DFT results

With HSE06 hybrid DFT, we obtain for the (001) surface of Fe2Se3S (Pm) (ending in S over Fe, from the bulk band edges) an electron affinity of 3.86 eV.